- monoclinic As2TeS2 [P21/c]: r2SCAN+rVV10 volume 25.9 A^3/atom
- trigonal CuCoCr2Te6 [P3m1]: r2SCAN+rVV10 ΔHf -0.30 eV atom⁻¹
- hexagonal ErMn3B2 [P6/mmm]: r2SCAN shear modulus 115 GPa, Young's modulus E 270 GPa
- orthorhombic HfMnP(210) [Pnma]: r2SCAN electron work function 4.05 eV